| Compound | Symmetry | Functional | CBM effective mass [m_0] |
|---|---|---|---|
| triclinic sodium tantalum niobium oxide (Na2TaNb5O16) | P1 | r2SCAN | 1.51 |
| monoclinic GeLi2SSe3Sn | Cm | PBEsol | 0.33 |
| trigonal magnesium cadmium zinc telluride (Mg2CdZn3Te6) | P3m1 | PBEsol | 0.10 |
| rhombohedral Cd4MgSe2Te3 | R3m | r2SCAN | 0.11 |
| orthorhombic O4SbTa | Cmc2_1 | r2SCAN | 1.35 |
| hexagonal potassium indium oxide (KInO2) | P6_3/mmc | WC | 0.31 |
| trigonal potassium tantalum niobium oxide (K3Ta2NbO9) | P-3m1 | PBEsol | 0.39 |
| monoclinic sodium magnesium copper selenide (NaMgCuSe2) | P2/c | LDA | 0.36 |